The neutral B vacancy (site 2 of 4) in monoclinic AlInB4N6 (#8) (36-atom supercell) was studied in DFT-PBEsol, where its mean outward shift of the defect site's first shell of neighbours equals 0.267 Å and its largest shift of a host atom equals 0.639 Å.